Crystal	Symmetry	System	Method	Remark	Specific surface energy [J m⁻²]
Na2CS3	C2/c	(11-1) surface	r2SCAN meta-GGA	perhaps lowered by a distortion	0.2
Mg6TiO8 (311) surface	Fm-3m	-	r2SCAN meta-GGA	may be polar	2.0
SO2Cl2	Fdd2	(011) surface	r²SCAN+rVV10	-	0.2
Pd3Se4 (311) surface	Fd-3m	-	r²SCAN+rVV10	-	0.8
YBeAl (10-12) surface	P-6m2	-	DFT (PBEsol)	-	1.5
chalcopyrite-type zinc tin phosphide (112) surface	-	-	r2SCAN meta-GGA	may be polar	1.0
AgGaOS (110) surface	P2_1/c	-	r2SCAN meta-GGA	-	0.3
GeSiO4 (001) surface	P2/c	-	r2SCAN meta-GGA	-	1.6
thallium arsenic selenide (Tl3AsSe3)	P2_13	(111) slab	r²SCAN+rVV10	-	0.3
Li21Cr6Mn2Si16H2F17	I4/mmm	(001) surface	r2SCAN meta-GGA	perhaps lowered by a distortion	1.6
yttrium sulfide (Y2S3)	P6_3/m	(10-10) slab	r2SCAN meta-GGA	-	0.5
Re2Al	I4/mmm	(105) surface	r2SCAN meta-GGA	-	3.1
Zn2Sc2O5 (01-18) surface	R3m	-	r2SCAN meta-GGA	-	1.1
Ca3GeCl3 (100) surface	Pm-3m	-	DFT (PBEsol)	-	0.3
magnesium bismuthate (Bi2MgO6)	P4_2/mnm	(110) slab	r2SCAN meta-GGA	-	1.1
AgSi2As3	Cmc21	(310) surface	r²SCAN+rVV10	-	0.7
La3Ni2B2N3 (001) surface	I4/mmm	nonmagnetic calculation	r2SCAN meta-GGA	-	0.9
Be2Ga2O5 (301) surface	Ima2	-	r2SCAN meta-GGA	-	1.1
TaW2B (023) surface	Cmcm	-	r2SCAN meta-GGA	-	3.5
MgIrSbS3 (101) surface	P2_1	-	r²SCAN+rVV10	-	0.9
La4Al3I6 (0001) surface	P-31m	-	r2SCAN meta-GGA	-	0.0
TaO	Pm-3m	(111) surface	r2SCAN meta-GGA	-	2.4
vanadium disilicide (VSi2)	F222	(313) slab	r2SCAN meta-GGA	-	2.1
LiGaGeSi4As2 (0001) surface	R3m	-	r²SCAN+rVV10	-	0.4
Sn4O3S (01-12) surface	R3	-	r²SCAN+rVV10	-	0.4
NaTa3Ir3CuSn2Sb2 (11-20) surface	R3m	-	r2SCAN meta-GGA	-	1.8
IrBO3 (11-23) surface	R-3c	-	r2SCAN meta-GGA	-	2.0
Ba2AgScO4	P4/mmm	(210) surface	r2SCAN meta-GGA	-	0.9
TiW3 (12-38) surface	R-3m	-	r2SCAN meta-GGA	-	3.3
Mg3Zn(O2)4 (11-23) surface	R-3	-	r2SCAN meta-GGA	-	1.4
Ga4Si3O12 (103) surface	I-42d	-	r2SCAN meta-GGA	-	1.2
U2Mo	P6/mmm	(0001) surface	DFT-LDA	-	2.5